Computed values

With r2SCAN+rVV10 on rescaled r2SCAN geometries, we obtain for O bound to the Ti vacancy in TiSi$_{2}$ (titanium silicide) (space group Cmcm) (remark: not checked against measurements) a log10 of the vacancy-to-host-atom ratio at which half of the oxygen is trapped at 100 °C of -15.1, a log10 of the vacancy-to-host-atom ratio at which half of the oxygen is trapped at 400 °C of -8.7 and a log10 of the vacancy-to-host-atom ratio at which half of the oxygen is trapped at 800 °C of -5.8.

With PBEsol on rescaled r2SCAN geometries, we obtain for O bound to the N vacancy in TaN (tantalum nitride) (space group P-6m2) (remark: not checked against measurements) a log10 of the vacancy-to-host-atom ratio at which half of the oxygen is trapped at 100 °C of -81.0, a log10 of the vacancy-to-host-atom ratio at which half of the oxygen is trapped at 400 °C of -45.2 and a log10 of the vacancy-to-host-atom ratio at which half of the oxygen is trapped at 800 °C of -28.7.

With RPBE on rescaled r2SCAN geometries, we obtain for O bound to the Pt vacancy in intermetallic PtAl$_{2}$ (space group Fm-3m) (remark: not checked against measurements; a lower, broken-up form of the interstitial isn't counted) a log10 of the vacancy-to-host-atom ratio at which half of the oxygen is trapped at 100 °C of -29.9, a log10 of the vacancy-to-host-atom ratio at which half of the oxygen is trapped at 400 °C of -16.8 and a log10 of the vacancy-to-host-atom ratio at which half of the oxygen is trapped at 800 °C of -10.8.

Calculations on O bound to the Al vacancy in intermetallic RuAl (space group Pm-3m) with PBEsol on rescaled r2SCAN geometries (remark: not checked against measurements; the lone vacancy reconstructs, with one Ru atom moved from its own site to a site of Al) yield a log10 of the vacancy-to-host-atom ratio at which half of the oxygen is trapped at 100 °C of -13.8, a log10 of the vacancy-to-host-atom ratio at which half of the oxygen is trapped at 400 °C of -7.9 and a log10 of the vacancy-to-host-atom ratio at which half of the oxygen is trapped at 800 °C of -5.2.